First-principles data

PET-OMat-S (machine-learned potential) run on monoclinic Bi2SnIn2 (No. 12) finished: cell volume per atom = 30.4 Å³/atom
hybrid DFT (HSE06) run on cubic Al3Cu (No. 221), using the TiAl3 cell parameters finished: D(E) averaged from about 0.2 eV below to about 0.2 eV above EF = 0.282 states/eV per atom, ⟨vF⟩ = 14.48 10⁵ m/s
DFT (r2SCAN) run on tetragonal TaTlK2Se4 (No. 121), -2.4% isotropic strain within the (001) plane (remark: without LO-TO splitting) finished: highest phonon wavenumber at q = 0 (without LO–TO splitting) = 272 cm^-1
DFT (LDA) run on orthorhombic-II HfO2, +2.4% biaxial (001) strain at constant perpendicular cell length finished: calculated band gap = 3.22 eV; vs lab value: unstrained HfO2 (monoclinic, P21/c): band gap 5.7 eV
DFT (r2SCAN) run on tetragonal BiIn3Te4 (No. 139) finished: min. optical phonon freq. at Γ (imag. as negative) = 35.28 cm^-1
DFT (r2SCAN) run on W3NbSi8 (P4/mmm) finished: D(E) averaged from about 0.4 eV below to about 0.4 eV above EF = 0.180 states/eV per atom
HSE12s run on tetragonal Ac2SeSBr2 (No. 115) (remark: doubtful: it includes the strain energy of another functional's geometry) finished: ΔH_mix relative to AcSBr (P4/nmm) and AcSeBr (P4/nmm) = 11.00 meV atom⁻¹
DFT (r2SCAN) run on rhombohedral Cu2Pt6CaSr3 (No. 160) finished: enthalpy of formation = -0.80 eV atom⁻¹
HISS run on tetragonal AlCo3V2 (No. 123) finished: D(E) averaged from about 0.4 eV below to about 0.4 eV above EF = 0.292 states/eV per atom, spin polarisation near the Fermi level = 2.23 %, highest spin moment of any atom = 1.873 μB
vdW-DF-C09 run on cubic PdAuYLa (No. 216), using the LaYIrPd cell parameters finished: calculated band gap = 0.00 eV
mBEEF run on monoclinic Be2Ge2P3As (No. 5) finished: enthalpy of formation = -0.32 eV atom⁻¹
DFT (r2SCAN) run on CaGeO3 perovskite (Pnma), +0.5% uniaxial strain along [001] finished: calculated minimum direct band gap = 2.911 eV